1. rhombohedral N<sub>3</sub>Na: DFT-r2SCAN volume 14.3 Å³ per atom
2. Mg6Ga5Al (Immm): DFT-PBEsol volume 18.5 Å³ per atom
3. AgAl4 (I4/mmm): DFT-r2SCAN volume 16.1 Å³ per atom
4. ordered Zr<sub>0.5</sub>Ti<sub>0.5</sub>Ni<sub>2</sub> (Cmmm): PET-OMat-S (machine-learned potential) volume 13.5 Å³ per atom